formula; symmetry; system; method; surface energy σ [J m⁻²]
cubic K₃Ir₄Sn₄; #217; (110) surface, alternative termination; r2SCAN+rVV10; 0.98
tetragonal SrSF; #139; (001) surface; r2SCAN; 1.03
tetragonal La₂CdSe₄; #122; (112) surface; r2SCAN+rVV10; 0.56
cubic CeRu₃C; #221; (111) surface; r2SCAN; 2.09
CuScS2; P3m1; (10-13) surface; r2SCAN+rVV10; 0.77
NbSeS; P-3m1; (0001) surface; PBE; 0.01
monoclinic YGeCl₅; #11; (001) surface; r2SCAN+D4; 0.14
cubic LiO; #225; (100) surface; PBE; 0.34